bare Ru(0001), reaction SiH3(NiPr2) → SiH2(NiPr2)* + H* (SiH3(NiPr2) = (diisopropylamino)silane) at a full inhibitor layer of (dimethylamino)trimethylsilane (bound by SiMe3(NMe2) → SiC5H14N* + ½ H2; 1.9 per nm²), 1.57 nm² cell, gas at 10 Pa by transition-state theory on optB88-vdW//r2SCAN+rVV10 (remark: not checked against measurements; other bonds change too; the inhibitors move aside, over an unknown barrier; with estimated vibrations) => log10 of the reverse rate constant in s⁻¹ (250 °C) 11.2, log10 of the reaction probability per collision (250 °C) 0.0
rutile TiO2 [P42/mnm], Ge on Ti's site by r2SCAN => distance from the Ge atom to its nearest neighbour, O (charge +1) 1.88 Å, displacement of the Ge atom from the lattice site (charge +1) 0.04 Å, distance from the Ge atom to its nearest neighbour, O (charge 0) 1.89 Å, displacement of the Ge atom from the lattice site (charge 0) 0.00 Å
dissociation of gaseous W(NO) into W and NO by ωB97M-V//ωB97X-D3(BJ) (remark: not checked against measurements; a ground state's spin is unsure; spin-contaminated) => bond dissociation energy at 0 K 2.68 eV
monolayer α-In₂Se₃, at +2% biaxial strain, in a form with sixfold metals and the middle anion moved along a lattice vector, on the polar form's lattice by r2SCAN (remark: not checked against measurements) => energy relative to the polar form 101.47 meV per 5-atom cell
reaction CH* → C* + H* on Al/Sc-terminated Al3Sc(111) precovered with 14.6 N per nm², in-plane cell area 1.16 nm² by optB88-vdW//rev-vdW-DF2 (remark: the same calculation in rev-vdW-DF2 missed its lab check on clean surfaces' barriers; the surface itself rearranges; the layer rearranges into a lower form than its reference; the layer has a lower arrangement that the search missed; the barrier may be too high, as the path starts above the reactants' lowest state; counts from the reactant's rearranged layer; may include a further rebuilding of the surface) => activation barrier from the adsorbed reactant 1.90 eV
SiMe3(OMe) adsorbed on Si(100)-(2×1), with one Cl on each dimer atom, intact molecule, surface coverage 0.85 nm^-2 by HSE06-D3//r2SCAN+rVV10 (remark: not checked against measurements) => adsorption energy (negative if bound) -0.40 eV
the reaction Ni(CO)4* → Ni(CO)3* + CO* on Al/Ni-terminated NiAl(110) by optB88-vdW//rev-vdW-DF2 (remark: this method puts whole depositions too far uphill) => reaction energy (each species adsorbed separately) -1.49 eV
AlHI on the γ-TiAl(110) surface terminated by Al by r2SCAN+rVV10//rev-vdW-DF2 (remark: the same calculation in rev-vdW-DF2 missed its lab check; some starts fell apart, so it may be short-lived; the slab's lower magnetic state isn't used) => formation energy (against Al(s) and HI(g)) -2.18 eV